Simulation summary

| compound | symmetry | functional | remark | result |
|---|---|---|---|---|
| Ti2Ni3Bi3 | P4/m, no. 83 | r²SCAN+rVV10 | - | largest atomic magnetic moment 0.88 μ_B; magnetization 0.00 T; magnitude of the spin polarisation of the Fermi-level density of states 0.00 %; energy change from FM to the most stable non-FM ordering -11 meV per magnetic atom |
| SrCa2CuFe2O7 | P4/mmm, no. 123 | r²SCAN+U | - | largest atomic magnetic moment 3.74 μ_B; magnetization 0.00 T; energy change from FM to the most stable non-FM ordering -328 meV per magnetic atom |
| CoIr | I41/amd, no. 141 | DFT (r2SCAN) | - | largest atomic magnetic moment 1.86 μ_B; magnetization 0.86 T; magnitude of the spin polarisation of the Fermi-level density of states 27 %; energy change from FM to the most stable non-FM ordering 4 meV per magnetic atom |
| CoNiPd2Cu | I4mm, no. 107 | DFT (r2SCAN) | - | largest atomic magnetic moment 2.16 μ_B; magnetization 0.58 T; magnitude of the spin polarisation of the Fermi-level density of states 61 %; energy change from FM to the most stable non-FM ordering 4 meV per magnetic atom |
| MnInAl2 | I4/mmm | DFT (r2SCAN) | - | largest atomic magnetic moment 3.64 μ_B; magnetization 0.00 T; magnitude of the spin polarisation of the Fermi-level density of states 0.00 %; energy change from FM to the most stable non-FM ordering -72 meV per magnetic atom |
| Co2Pd2Zn9 | I-43m, no. 217 | DFT (r2SCAN) | the magnetic order is undecided | largest atomic magnetic moment 1.96 μ_B; magnetization 0.00 T; magnitude of the spin polarisation of the Fermi-level density of states 0.00 %; energy change from FM to the most stable non-FM ordering -1 meV per magnetic atom |
| La3CuO5 | P3m1 | DFT (r2SCAN) | the magnetic order is undecided | largest atomic magnetic moment 0.15 μ_B; magnetization 0.00 T; magnitude of the spin polarisation of the Fermi-level density of states 75 %; energy change from FM to the most stable non-FM ordering -2 meV per magnetic atom |
| WMnCo2 | Cmcm | DFT (r2SCAN) | - | largest atomic magnetic moment 3.53 μ_B; magnetization 1.55 T; magnitude of the spin polarisation of the Fermi-level density of states 59 %; energy change from FM to the most stable non-FM ordering 63 meV per magnetic atom |
| V2MoO7 | P21, no. 4 | r²SCAN+U+rVV10 | the magnetic order is undecided | largest atomic magnetic moment 0.85 μ_B; magnetization 0.11 T; energy change from FM to the most stable non-FM ordering 0.0 meV per magnetic atom |
| Li6Nb4Mn5H30 | I4, no. 79 | DFT (r2SCAN) | the magnetic order is undecided | largest atomic magnetic moment 0.39 μ_B; magnetization 0.04 T; energy change from FM to the most stable non-FM ordering 3 meV per magnetic atom |
| MnFe3In4O12 | Pmmn, no. 59 | r²SCAN+U+rVV10 | - | largest atomic magnetic moment 3.85 μ_B; magnetization 0.00 T; energy change from FM to the most stable non-FM ordering -186 meV per magnetic atom |
| VPt2Sb3 | P-6m2, no. 187 | r²SCAN+rVV10 | - | largest atomic magnetic moment 2.29 μ_B; magnetization 0.00 T; magnitude of the spin polarisation of the Fermi-level density of states 0.00 %; energy change from FM to the most stable non-FM ordering -121 meV per magnetic atom |
| Cs2MnSnCl6 | Fm-3m, no. 225 | hybrid DFT (HSE06) | - | largest atomic magnetic moment 4.50 μ_B; magnetization 0.00 T; energy change from FM to the most stable non-FM ordering -4 meV per magnetic atom |
| FeAl3N4 | P3m1, no. 156 | DFT (r2SCAN) | - | largest atomic magnetic moment 3.32 μ_B; magnetization 0.00 T; energy change from FM to the most stable non-FM ordering -564 meV per magnetic atom |
| FeBe3 | Pm-3m | DFT (r2SCAN) | - | largest atomic magnetic moment 1.85 μ_B; magnetization 0.59 T; magnitude of the spin polarisation of the Fermi-level density of states 57 %; energy change from FM to the most stable non-FM ordering 184 meV per magnetic atom |
| LiMgSc5V2N8 | P2/m, no. 10 | DFT (r2SCAN) | - | largest atomic magnetic moment 1.30 μ_B; magnetization 0.00 T; energy change from FM to the most stable non-FM ordering -103 meV per magnetic atom |